DFT results

Task: estimate the the Boltzmann equation for a metal (on r2SCAN's electron-phonon coupling, with PBEsol's spin-orbit correction) result for TiAl3-type Pt3Ta (spin-orbit: if heavy).
Answer: phonon contribution to the electrical resistivity at 300 K 13.98 uOhm cm, r2SCAN electron-phonon resistivity at 300 K in the lowest-resistivity direction, including any SOC correction 10.52 uOhm cm, ρ_max/ρ_min over directions (r2SCAN, SOC-corrected where applicable) 1.59, conduction-electron mean free path at 300 K calculated with r2SCAN plus any correction for spin-orbit interaction 11.4 nm, electron transport relaxation time τ_tr at 300 K (Drude model, r2SCAN, incl. any SOC correction) 18.3 fs and ρ(300 K) for 8 nm × 8 nm wire (r2SCAN, SOC-corrected where applicable) 22.7 uOhm cm

Q: What does PBEsol give for PaGe (Fm-3m)?
A: The enthalpy of formation is -0.40 eV per atom.

Task: estimate the r2SCAN+U result for O6Pt2Ti (Pnnm).
Answer: κ_L along a at 300 K (BTE, r2SCAN+U) 14.06 W/(m·K), r2SCAN+U phonon thermal conductivity in the b direction at 300 K from the Boltzmann transport equation 17.38 W/(m·K), phonon thermal conductivity in the c direction at 300 K from the BTE with r2SCAN+U force constants 41.39 W/(m·K), largest principal value of the r2SCAN+U BTE lattice thermal conductivity tensor at 300 K 41.39 W/(m·K), phonon mean free path at 50% cumulative lattice thermal conductivity at 300 K (BTE, r2SCAN+U) 71.0 nm and directionally averaged isotopically pure lattice thermal conductivity κ_lat at 300 K from the Boltzmann transport equation with r²SCAN+U 24.45 W/(m·K)

Task: estimate the r2SCAN+rVV10 result for AsInSeTa (P3m1).
Answer: volume per atom 22.9 Å3/atom